Computed values

| Crystal | Space group | System | Functional | Isotropic ¹³C hyperfine coupling a [MHz] | Axial ¹³C hyperfine coupling b (A∥ = a + 2b) [MHz] | Net spin on the atom (in its Voronoi cell) [electrons] |
|---|---|---|---|---|---|---|
| C (carbon) | Fd-3m, cubic | Zr at a substitutional site (Zr_C), charge +1, spin 1/2, about Cs symmetry, nucleus: C with 4 C at 1.48 to 1.57 Å, 3.28 Å from the atom with the most spin, mean of 2 alike | DD-PBE0 on HSE06 geometries | 11.6 | 0.79 | 0.006 |
| 4H-carborundum | - | defect pair of Al at the Si position and vanadium at the Si position, 4H polytype, charge -1, spin 1/2, on the hexagonal site of Si and the quasi-cubic site of Si, about Cs symmetry, nucleus: C with 3 Si at 1.87 Å and 1 V at 1.97 Å, 1.97 Å from the atom with the most spin, mean of 2 alike | PBEsol on HSE06 geometries | -13.8 | 0.81 | 0.000 |